{"compound": "Ta(NMe2)5 adsorbed on Ge(100)-(2×1), with one H on each dimer atom", "system": "coverage 0.78 per nm², reacted: TaC10H31N5 (with H from the surface, on Ge)", "method": "RPBE-D3//r²SCAN+rVV10", "remark": "not checked against measurements; other products may be lower", "reactive adsorption energy relative to the gas-phase molecule (negative = exothermic) [eV]": -1.15}
{"compound": "MgCp2 on bare Ir(111)", "system": "coverage 0.98 per nm², reacted: split into MgC5H5 (on Ir) and C5H5 (on Ir), 5 Mg-C bonds opened", "method": "rev-vdW-DF2", "remark": "the same calculation in r2SCAN+rVV10 missed its lab check; other products may be lower", "reactive adsorption energy relative to the gas-phase molecule (negative = exothermic) [eV]": -3.45}